transition-state theory on r²SCAN+rVV10 predicts that the reaction N-H* + Ru(tmm)(CO)3 → N-Ru(CO)3(tmm·H)* (Ru(tmm)(CO)3 = tricarbonyl(trimethylenemethane)ruthenium) at a full inhibitor layer of benzotriazole (bound by benzotriazole + NH2* → C6H4N3* + NH3; 3.4 per nm²) on a-Si3N4 with an areal density of 4.3 per nm² for NH2 and 4.3 per nm² for NH (supercell area 1.16 nm², p_gas = 10 Pa) (remark: not checked against measurements; a higher saddle may lie on the way; from a constrained structure, not a true saddle; its edge-sharing tetrahedra may be unusually reactive; one patch of a glass that a learned potential made; the product can fall back, so it assumes a further step that takes 1 s; the slab has a lower form; the true top may be higher; with estimated vibrations) has a log10 of the net rate per site in s⁻¹, ignoring competing reactions (150 °C) of -34.4, a log10 of the net rate per site in s⁻¹, ignoring competing reactions (250 °C) of -30.4 and a log10 of the net rate per site in s⁻¹, ignoring competing reactions (350 °C) of -27.7. transition-state theory on HSE06-D3(BJ)//r²SCAN+rVV10 predicts that the reaction O-H* + Hf(NMe2)4 → O-Hf(NMe2)3* + HNMe2 (Hf(NMe2)4 = tetrakis(dimethylamido)hafnium) at a full inhibitor layer of pivalic acid (bound by tBuCOOH + OH* → C5H9O2* + H2O; 2.8 per nm²), less one molecule per cell, on a-SiO2 with an OH site density of 4.1 sites/nm² (supercell area 1.45 nm², p_gas = 10 Pa) (remark: not checked against measurements; from a constrained structure, not a true saddle; one patch of a glass that a learned potential made; the slab has a lower form; the true top may be higher; with estimated vibrations) has a log10 of the net rate per site in s⁻¹, ignoring competing reactions (150 °C) of 0.1, a log10 of the net rate per site in s⁻¹, ignoring competing reactions (250 °C) of -0.9 and a log10 of the net rate per site in s⁻¹, ignoring competing reactions (350 °C) of -1.6. transition-state theory on optB88-vdW//r²SCAN+rVV10 gives the reaction Hf(OiPr)4 → C12H27HfO4* + H* (by C-H scission; Hf(OiPr)4 = tetraisopropoxohafnium) at a full inhibitor layer of (dimethylamino)trimethylsilane (bound by SiMe3(NMe2) → SiC5H14N* + ½ H2; 1.9 per nm²) on bare Ru(0001) (1.57 nm² cell, gas at 10 Pa) (remark: not checked against measurements; an unconfirmed saddle; assumes that the H is carried off; the inhibitors move aside, over an unknown barrier; with estimated vibrations) a log10 of the net rate per site in s⁻¹, ignoring competing reactions (150 °C) of -0.6, a log10 of the net rate per site in s⁻¹, ignoring competing reactions (250 °C) of -1.4 and a log10 of the net rate per site in s⁻¹, ignoring competing reactions (350 °C) of -1.9. transition-state theory on r²SCAN+rVV10 predicts that the reaction Hf(OtBu)4 → C16H35HfO4* + H* (by C-H scission; Hf(OtBu)4 = tetrakis(tert-butoxo)hafnium) at a full inhibitor layer of butanethiol (bound by BuSH → C4H9* + S* + ½ H2; 2.7 per nm²) on clean (110) facet of W (supercell area 1.48 nm², p_gas = 10 Pa) (remark: not checked against measurements; an unconfirmed saddle; assumes that the H is carried off; the inhibitors move aside, over an unknown barrier; with estimated vibrations) has a log10 of the net rate per site in s⁻¹, ignoring competing reactions (150 °C) of -14.7, a log10 of the net rate per site in s⁻¹, ignoring competing reactions (250 °C) of -13.3 and a log10 of the net rate per site in s⁻¹, ignoring competing reactions (350 °C) of -12.3. transition-state theory on optB88-vdW//r²SCAN+rVV10 predicts that the reaction Mo(cht)(CO)2* + H2 → Mo(cht)(CO)2(H2) (which leaves the surface) on amorphous Al2O3 with 7.2 OH per nm², carrying the product of Mo(cht)(CO)3 → Mo(cht)(CO)2* + CO (1.11 nm² cell, gas at 10 Pa) (remark: not checked against measurements; one patch of a glass that a learned potential made; the slab has a lower form) has a log10 of the net rate per site in s⁻¹, ignoring competing reactions (150 °C) of -8.9, a log10 of the net rate per site in s⁻¹, ignoring competing reactions (250 °C) of -5.5, a log10 of the net rate per site in s⁻¹, ignoring competing reactions (350 °C) of -3.3 and a log10 of the net rate per site in s⁻¹, ignoring competing reactions (450 °C) of -2.0. transition-state theory on r²SCAN+rVV10 predicts that the reaction [C4H9S]* + HfCp2Cl2 → Cl* + [C4H9S]Hf(C5H5)2Cl (HfCp2Cl2 = dichlorobis(cyclopentadienyl)hafnium) at a full inhibitor layer of butanethiol (bound by BuSH + OH* → C4H9S* + H2O; 3.3 per nm²), less one molecule per cell, on a-HfO2 with an OH site density of 6.7 sites/nm² (supercell area 1.19 nm², p_gas = 10 Pa) (remark: not checked against measurements; from a constrained structure, not a true saddle; in the adsorbed product the ligand only bridges to the surface; one patch of a glass that a learned potential made; the constraint may raise the top; the products lie above the transition state; with estimated vibrations) has a log10 of the net rate per site in s⁻¹, ignoring competing reactions (150 °C) of -2.7, a log10 of the net rate per site in s⁻¹, ignoring competing reactions (250 °C) of -2.3 and a log10 of the net rate per site in s⁻¹, ignoring competing reactions (350 °C) of -1.9. transition-state theory on rev-vdW-DF2//r²SCAN+rVV10 predicts that the reaction Cu(hfac)2 → Cu(hfac)* + hfac* (Cu(hfac)2 = bis(hexafluoroacetylacetonato)copper) on clean (111) facet of Cu (supercell area 1.48 nm², p_gas = 10 Pa) (remark: this method missed its lab check on sticking probabilities; a lower, reacted state exists; the adsorbed molecule has a nearly broken bond; the product can fall back, so it assumes a further step that takes 1 s) has a log10 of the net rate per site in s⁻¹, ignoring competing reactions (150 °C) of 2.4, a log10 of the net rate per site in s⁻¹, ignoring competing reactions (250 °C) of 1.5, a log10 of the net rate per site in s⁻¹, ignoring competing reactions (350 °C) of -0.7 and a log10 of the net rate per site in s⁻¹, ignoring competing reactions (450 °C) of -2.4.